{"formula": "gas-phase dissociative electron attachment e⁻ + BMe3(OMe2) → BMe2(OMe2)⁻ (as loosely held pieces) + CH3", "xc": "B2GP-PLYP-D3(BJ)//ωB97X-D3(BJ)", "remark": "not checked against measurements", "thermochemical threshold energy at 0 K [eV]": 4.35}